PBE predicts that FeNiP4 (space group P4/mmm) has a formation energy of -0.17 eV/atom.
MACE-MPA-0 (machine-learned potential) gives AgRuO₃ (space group Fd3̄m) a formation energy of -0.75 eV/atom.
PBEsol gives Pb₂CaSb₂ (space group P3̄m1) a formation energy of -0.28 eV/atom.
rev-vdW-DF2 predicts that InBN₂ (space group P6̄m2) has a formation energy of 1.13 eV/atom.
LDA predicts that GaSbO₄ (space group P3₁21) (remark: doubtful: it includes the strain energy of another functional's geometry) has a formation energy of -1.42 eV/atom.
PET-OMat-S (machine-learned potential) predicts that NiCoTiSi₃ (space group R3m) has a formation energy of -0.52 eV/atom.
PBEsol predicts that AuCu₂Ag (space group P3m1) has a formation energy of 0.07 eV/atom.
PBE predicts that VTi₂CN₂ (space group P3̄m1) (remark: doubtful) has a formation energy of -1.22 eV/atom.
PBE predicts that NbTa₅C₆ (space group P3̄m1) has a formation energy of -0.65 eV/atom.
PET-MAD-S 1.6 (machine-learned potential) predicts that ordered In₀.₅Ga₀.₅Sb₀.₅As₀.₅ (space group Cm) has a formation energy of -0.27 eV/atom.
LDA gives SnSi6C5Ge2 (space group R3m) (remark: doubtful: it includes the strain energy of another functional's geometry) a formation energy of 0.25 eV/atom.
PBE predicts that ordered Sn₀.₅Si₀.₁₂₅Ge₀.₃₇₅ (space group P3m1) has a formation energy of 0.06 eV/atom.
MACE-MPA-0 (machine-learned potential) gives Hf₄Ti₄CN₇ (space group Amm2) a formation energy of -1.70 eV/atom.
PBE predicts that GaFeLa₂O₆ (space group R3̄) has a formation energy of -2.52 eV/atom.
WC predicts that InGa2N3 (space group P3m1) (remark: doubtful: it includes the strain energy of another functional's geometry) has a formation energy of -0.48 eV/atom.
SevenNet-0 (machine-learned potential) predicts that TiPbSr₂O₆ (space group P4/mmm) has a formation energy of -2.38 eV/atom.
PBE gives ordered Cd₀.₅Zn₀.₅O (space group P3m1) a formation energy of -1.16 eV/atom.
PET-OMat-S (machine-learned potential) gives Cu2SnP2Cl2 (space group Fmm2) a formation energy of -0.28 eV/atom.
PW91 predicts that LaHfNO2 (space group Imma) (remark: doubtful: it includes the strain energy of another functional's geometry) has a formation energy of -2.94 eV/atom.
rev-vdW-DF2 gives ordered Cd₀.₂Hg₀.₈Se (space group I4̄m2) a formation energy of -0.23 eV/atom.
PBE gives NiMgPd₂O₄ (space group C2/m) a formation energy of -1.12 eV/atom.
WC predicts that PbHg2STe2 (space group P3m1) (remark: doubtful: it includes the strain energy of another functional's geometry) has a formation energy of -0.08 eV/atom.
PBEsol gives cubic TiPbO₃ (space group Pm3̄m) (initial space group: Pm-3m) a formation energy of -2.35 eV/atom. Measurements on TiPbO3 (distorted CaTiO3 type, P4mm) find a formation enthalpy of -286.5 kcal/mol (298 K).
MACE-MPA-0 (machine-learned potential) predicts that NbHfPb₂O₆ (space group Fm3̄m) has a formation energy of -2.38 eV/atom.